Calculated properties

We ran HSE06+D3 on C8H10 (space group Pbca, orthorhombic) (ε_biax = -4.5% in the (100) plane) (remark: without LO-TO splitting) and found that its top optical phonon is 3437 cm⁻¹.